| Crystal | System | Functional | Remark | Core-level Ir 4f7/2 binding energy (from the Fermi level, calibrated to one measured line) [eV] | Core-level Ir 4f7/2 binding-energy shift (relative to the substrate's own line) [eV] | Initial-state part of the Ir 4f7/2 shift (relative to the substrate's own line) [eV] | Final-state (screening) part of the Ir 4f7/2 shift (relative to the substrate's own line) [eV] |
|---|---|---|---|---|---|---|---|
| Ir(111), with a quarter layer of O in fcc hollows (2×2) | surface Ir atom (bonded to 9 Ir, and to I of the adsorbate; 1.2 Å below the adsorbate-free surface's top heavy atom; one of 3 alike) beside intact adsorbed TiI4, coverage 0.98 per nm² | r²SCAN ΔSCF on r²SCAN+rVV10 geometries | its lab check passed, but had no case like this; at best metastable, as a reacted form is lower; a bond of the surface opens | 60.26 | -0.55 | -0.56 | 0.01 |